compound  system  functional  remark  electric quadrupole interaction constant C_Q(⁶⁷Zn) [MHz]
reduced-density amorphous InGaZnO₄ (ρ = 5.24 g cm⁻³)  Zn atom (bonded to 4 O at 1.92 to 2.09 Å), no defects, quench #1  r2SCAN with semicore states  such values missed their lab check; a learned potential made the glass  31.2